Relaxed structures from a DFT study of an O vacancy near the interface of amorphous HfO2 on amorphous SiO2

They can include metastable forms and reference structures, such as a clean host or a free molecule. Learned potentials proposed many of the starting structures, and made any amorphous part.

A reaction's end (HHf40O149Si35, charge +1), relaxed in HSE06:
225
Lattice="11 0 0 0 11 0 0 0 24.3671" pbc="T T T"
O 7.205 3.666 0.137
Si 8.155 2.347 0.202
Hf 8.088 7.482 0.182
Hf 3.389 10.745 0.218
O 1.486 3.228 0.45
O 1.006 8.76 0.799
Hf 4.353 7.572 0.891
O 7.247 1.221 1
O 9.48 2.723 1.1
Hf 10.965 4.36 1.23
O 6.23 8.138 1.154
O 1.76 0.374 1.319
O 9.03 9.067 1.347
Hf 7.139 10.078 1.431
Hf 10.893 10.528 1.556
O 4.14 0.944 1.829
O 3.626 9.345 1.839
O 8.6 6.469 1.947
H 9.078 0.293 1.988
Hf 2.512 2.211 2.005
O 0.724 5.878 2.242
O 4.189 3.427 2.546
O 3.437 6.74 2.46
Hf 5.719 1.983 2.791
O 10.982 1.061 3.047
O 7.382 3.107 2.977
O 0.074 9.123 3.037
O 5.858 10.826 2.974
Hf 9.19 1.935 3.146
O 1.248 3.391 3.103
O 9.783 4.206 3.126
Hf 1.542 7.654 3.15
O 7.473 9.081 3.211
Hf 9.226 8.16 3.256
Hf 7.894 5.086 3.351
Hf 3.74 10.488 3.479
Hf 4.034 5.19 3.721
O 5.977 5.574 3.677
O 2.584 1.121 3.841
O 8.154 0.57 4.245
Hf 0.354 4.992 4.297
O 10.85 7.071 4.316
O 2.716 8.805 4.367
O 8.285 6.708 4.548
O 2.153 5.979 4.557
O 5.33 1.739 4.661
Hf 6.68 9.988 4.834
Hf 1.065 1.883 4.918
O 9.961 2.343 5.1
O 9.147 9.09 5.238
O 4.686 10.152 5.182
O 3.845 3.894 5.29
O 7.637 4.437 5.482
O 6.091 8.128 5.475
O 4.429 6.279 5.578
O 0.253 0.147 5.707
O 1.268 3.81 5.655
Hf 6.517 6.204 5.858
Hf 9.161 0.287 6.017
O 10.169 5.288 5.982
Hf 9.74 7.319 6.138
Hf 4.056 8.373 6.11
Hf 4.387 2.219 6.36
O 2.368 1.627 6.579
Hf 9.114 3.601 6.607
Hf 2.702 5.138 6.556
O 7.261 10.65 6.64
O 8.357 1.808 7.081
O 8.057 6.813 7.149
O 0.405 8.019 7.07
O 2.73 9.702 7.32
Hf 0.769 10.043 7.262
O 3.087 7.004 7.403
O 4.848 0.552 7.507
O 5.884 2.876 7.584
O 9.742 10.307 7.727
O 10.978 3.066 7.944
O 3.392 3.665 7.896
O 5.027 8.713 7.866
O 1.218 5.474 7.995
O 5.842 5.763 8.03
Hf 6.734 0.971 8.188
Hf 1.787 2.216 8.48
O 8.779 4.234 8.495
O 0.818 0.463 8.69
Hf 1.623 7.386 8.75
Hf 4 10.317 8.923
Hf 7.796 6.03 9.008
Hf 5.087 3.988 9.233
Hf 10.809 4.609 9.249
O 9.783 6.454 9.317
Hf 4.867 7.354 9.332
O 3.289 1.246 9.478
O 0.39 8.926 9.518
O 6.065 10.427 9.549
O 8.393 1.123 9.595
O 3.147 8.453 9.628
Hf 10.024 10.806 9.714
O 6.89 7.583 9.812
O 3.808 5.741 9.895
O 5.935 2.187 10.027
O 1.36 3.5 10.245
O 6.836 4.61 10.185
O 1.077 6.254 10.474
Hf 7.947 2.896 10.562
O 9.032 9.247 10.625
O 9.825 3.658 10.877
Hf 10.41 7.683 10.902
O 3.957 3.605 10.989
Hf 7.02 9.342 10.98
O 10.763 0.873 11.143
O 3.868 10.556 11.244
O 5.087 8.318 11.274
Hf 4.176 1.635 11.376
Hf 2.579 5.043 11.441
Hf 0.261 2.574 11.891
O 8.992 6.638 11.918
O 7.332 10.894 12.105
Si 4.166 9.293 12.206
O 2.351 1.852 12.333
O 7.825 2.431 12.419
O 0.374 7.928 12.566
O 5.42 1.533 12.883
O 1.009 4.333 12.939
Si 6.989 1.171 13.021
O 3.475 5.883 12.983
O 7.268 8.203 12.959
O 2.941 8.691 13.059
Si 8.414 7.071 13.339
O 5.231 9.735 13.38
Si 1.843 1.416 13.848
O 0.317 1.898 13.773
O 1.973 10.849 14.027
Si 0.076 7.628 14.115
Si 6.169 8.657 14.127
O 7.734 5.902 14.211
O 9.633 4.175 14.268
O 9.477 7.836 14.296
Si 0.232 4.568 14.397
Si 4.315 6.04 14.35
O 5.35 7.306 14.367
Si 2.324 9.351 14.421
O 7.483 0.875 14.528
O 5.066 4.622 14.595
O 0.429 6.148 14.611
O 2.794 2.161 14.893
O 0.991 8.638 14.964
Si 8.415 4.782 15.174
O 7.056 9.355 15.278
O 3.399 9.328 15.625
O 3.474 6.314 15.725
Si 7.642 10.834 15.729
O 7.218 3.841 15.76
O 0.704 3.876 15.774
Si 5.6 3.94 15.971
O 4.924 2.499 16.288
O 9.152 10.884 16.339
Si 3.382 2.027 16.391
O 9.167 5.439 16.446
O 6.697 0.29 16.943
O 3.099 0.545 16.935
O 0.261 1.444 16.862
Si 0.862 2.959 17.089
Si 3.333 9.974 17.107
O 5.075 4.871 17.208
Si 4.216 6.255 17.174
O 2.46 2.94 17.362
O 5.342 7.398 17.395
Si 9.987 0.655 17.503
O 4.703 9.859 17.888
Si 8.942 5.727 18.013
O 2.311 9.12 18.026
O 7.663 6.633 18.181
Si 6.144 10.436 18.172
O 9.122 1.809 18.276
O 3.117 6.547 18.325
O 0.113 3.513 18.42
Si 6.471 7.598 18.534
O 7.031 9.119 18.493
O 10.206 6.495 18.639
O 10.403 10.608 18.678
O 8.662 4.345 18.798
Si 9.67 3.124 19.058
Si 2.589 7.902 19.07
O 6.063 0.407 19.433
O 1.239 7.569 19.831
O 5.944 7.208 20.017
Si 10.699 7.2 19.994
O 3.637 8.378 20.226
Si 9.909 10.188 20.168
O 9.894 8.578 20.295
O 8.436 10.765 20.466
Si 7.057 0.562 20.667
O 9.736 2.894 20.675
O 7.267 2.136 20.87
Si 4.762 7.568 21.054
O 10.551 6.16 21.241
O 10.881 10.838 21.297
Si 8.452 2.878 21.661
O 4.069 6.235 21.65
O 6.299 10.971 21.953
O 7.942 4.35 22.079
O 5.423 8.486 22.241
O 1.095 1.799 22.578
Si 0.448 0.296 22.723
O 2.759 4.045 22.65
O 5.354 4.231 22.733
Si 4.001 5.12 22.827
Si 10.75 6.485 22.813
O 1.121 7.399 22.864
Si 6.16 9.743 22.945
O 8.671 2.046 23.057
O 1.717 10.218 23.053
Si 6.832 4.625 23.231
O 9.563 7.412 23.317
Si 2.175 2.719 23.368
O 6.915 6.134 23.722
Si 1.645 8.645 23.7
O 7.535 9.351 23.7
O 10.797 5.213 23.835
O 3.265 8.619 23.868
O 10.52 0.097 24.006
O 3.299 1.722 23.953
O 3.965 5.9 24.236
O 5.362 10.341 24.252

A reaction's end (HHf40O149Si35, charge +1), relaxed in HSE06:
225
Lattice="11 0 0 0 11 0 0 0 24.3671" pbc="T T T"
Si 8.157 2.376 0.208
O 7.296 3.757 0.16
Hf 7.995 7.513 0.188
Hf 3.273 10.723 0.242
O 1.416 3.298 0.458
O 0.86 8.795 0.611
Hf 4.315 7.59 0.894
O 7.171 1.319 1.015
O 9.498 2.684 1.115
Hf 10.88 4.422 1.189
O 6.178 8.106 1.155
O 1.594 0.443 1.273
O 9.087 8.996 1.31
Hf 10.738 10.434 1.355
Hf 7.305 10.218 1.484
O 4.061 0.898 1.87
O 8.577 6.452 1.923
O 3.455 9.331 1.866
Hf 2.451 2.188 1.972
O 0.757 5.822 2.262
O 3.438 6.742 2.494
O 4.131 3.421 2.556
Hf 5.656 1.979 2.782
O 7.353 3.072 3.016
O 0.118 9.098 2.977
O 5.857 10.831 2.972
Hf 9.08 1.865 3.114
O 9.753 4.229 3.107
O 10.887 0.738 3.212
O 1.115 3.211 3.156
Hf 1.581 7.635 3.213
Hf 9.252 8.14 3.239
O 7.518 9.088 3.212
Hf 7.887 5.08 3.338
Hf 3.731 10.482 3.498
Hf 4.035 5.182 3.729
O 5.97 5.555 3.701
H 10.941 10.925 3.746
O 2.519 1.061 3.848
O 8.113 0.554 4.283
Hf 0.338 4.952 4.285
O 10.857 7.049 4.313
O 2.71 8.784 4.436
O 8.291 6.693 4.535
O 2.147 5.948 4.567
O 5.276 1.725 4.655
Hf 6.681 9.971 4.83
Hf 1.09 1.903 4.99
O 9.967 2.302 5.099
O 9.194 9.08 5.233
O 4.692 10.136 5.193
O 3.847 3.89 5.309
O 7.632 4.424 5.492
O 6.099 8.113 5.483
O 4.423 6.277 5.59
O 0.26 0.118 5.727
O 1.277 3.819 5.675
Hf 6.516 6.187 5.86
Hf 9.152 0.283 6.049
O 10.167 5.266 5.969
Hf 9.746 7.303 6.13
Hf 4.069 8.365 6.132
Hf 4.396 2.219 6.38
O 2.379 1.63 6.608
Hf 9.11 3.584 6.594
Hf 2.708 5.138 6.57
O 7.258 10.632 6.649
O 8.35 1.799 7.101
O 8.063 6.804 7.143
O 0.407 7.996 7.079
O 2.724 9.695 7.348
Hf 0.761 10.015 7.298
O 3.1 6.996 7.43
O 4.846 0.545 7.522
O 5.891 2.869 7.596
O 9.732 10.304 7.75
O 10.985 3.053 7.945
O 3.396 3.662 7.914
O 5.033 8.713 7.887
O 1.22 5.466 8.006
O 5.843 5.758 8.033
Hf 6.729 0.955 8.203
Hf 1.788 2.211 8.514
O 8.786 4.23 8.484
O 0.812 0.46 8.707
Hf 1.629 7.373 8.767
Hf 3.999 10.306 8.943
Hf 7.8 6.024 9.003
Hf 5.088 3.983 9.246
Hf 10.804 4.599 9.248
O 9.786 6.447 9.32
Hf 4.871 7.345 9.344
O 3.29 1.235 9.492
O 0.393 8.921 9.514
O 8.393 1.119 9.609
O 3.15 8.442 9.648
O 6.067 10.421 9.565
Hf 10.018 10.812 9.735
O 6.896 7.576 9.818
O 3.813 5.733 9.909
O 5.934 2.182 10.037
O 6.841 4.607 10.185
O 1.355 3.492 10.255
O 1.079 6.251 10.488
Hf 7.945 2.893 10.568
O 9.034 9.244 10.634
O 9.821 3.657 10.88
Hf 10.409 7.679 10.905
O 3.954 3.597 10.999
Hf 7.021 9.332 10.993
O 10.762 0.873 11.164
O 5.09 8.309 11.283
O 3.864 10.546 11.255
Hf 4.167 1.628 11.388
Hf 2.581 5.04 11.457
Hf 0.253 2.577 11.908
O 8.995 6.634 11.919
O 7.332 10.889 12.113
Si 4.163 9.282 12.215
O 2.344 1.848 12.342
O 7.819 2.429 12.424
O 0.362 7.943 12.572
O 5.414 1.528 12.887
O 1.02 4.332 12.944
Si 6.982 1.168 13.022
O 3.482 5.877 12.995
O 7.266 8.193 12.965
O 2.939 8.679 13.068
Si 8.411 7.059 13.34
O 5.229 9.726 13.387
O 0.317 1.901 13.788
Si 1.839 1.407 13.857
O 1.963 10.838 14.021
Si 0.068 7.631 14.12
Si 6.169 8.651 14.135
O 7.732 5.878 14.195
O 9.647 4.164 14.265
O 9.467 7.824 14.304
Si 0.241 4.571 14.403
Si 4.322 6.029 14.363
O 5.356 7.297 14.381
Si 2.317 9.344 14.427
O 7.46 0.883 14.532
O 5.072 4.608 14.598
O 0.431 6.151 14.604
O 2.8 2.137 14.903
O 0.982 8.637 14.973
Si 8.418 4.765 15.163
O 7.058 9.357 15.279
O 3.391 9.323 15.63
O 7.227 3.817 15.75
O 3.484 6.298 15.74
Si 7.644 10.838 15.724
O 0.725 3.894 15.782
Si 5.609 3.92 15.97
O 4.935 2.477 16.285
O 9.168 10.907 16.287
Si 3.393 2.007 16.399
O 9.161 5.434 16.431
O 0.28 1.458 16.833
O 6.726 0.286 16.959
O 3.104 0.53 16.958
Si 0.884 2.966 17.089
Si 3.341 9.956 17.119
O 5.092 4.849 17.21
Si 4.231 6.232 17.187
O 2.481 2.937 17.363
O 5.351 7.378 17.41
Si 10.001 0.667 17.459
O 4.725 9.839 17.87
Si 8.95 5.721 18
O 2.334 9.092 18.044
O 7.66 6.604 18.193
Si 6.162 10.417 18.173
O 9.148 1.81 18.26
O 3.136 6.515 18.343
O 0.141 3.505 18.428
Si 6.482 7.585 18.547
O 7.053 9.101 18.485
O 10.214 6.514 18.59
O 10.407 10.588 18.601
O 8.692 4.341 18.791
Si 9.693 3.117 19.057
Si 2.604 7.87 19.087
O 6.064 0.372 19.444
O 1.246 7.52 19.827
O 5.962 7.218 20.036
Si 10.693 7.2 19.96
Si 9.934 10.203 20.103
O 3.64 8.35 20.251
O 9.925 8.599 20.26
O 8.466 10.776 20.435
Si 7.077 0.552 20.659
O 9.742 2.887 20.676
O 7.278 2.131 20.837
Si 4.787 7.57 21.083
O 10.457 6.166 21.197
O 10.948 10.897 21.167
Si 8.444 2.88 21.645
O 4.121 6.226 21.688
O 7.924 4.351 22.045
O 6.342 10.985 21.962
O 5.436 8.506 22.258
Si 0.474 0.328 22.615
O 1.117 1.837 22.557
O 2.763 4.066 22.673
O 1.042 7.426 22.737
O 5.357 4.191 22.793
Si 10.643 6.544 22.762
Si 4.023 5.115 22.865
Si 6.106 9.795 22.983
O 1.738 10.249 22.957
O 8.642 2.066 23.058
Si 6.844 4.642 23.22
O 9.454 7.467 23.261
Si 2.146 2.764 23.402
O 6.887 6.166 23.644
Si 1.595 8.657 23.574
O 10.48 0.084 23.837
O 10.71 5.289 23.814
O 7.47 9.447 23.798
O 3.194 8.598 23.855
O 3.233 1.784 24.085
O 5.201 10.399 24.187
O 3.969 5.895 24.272
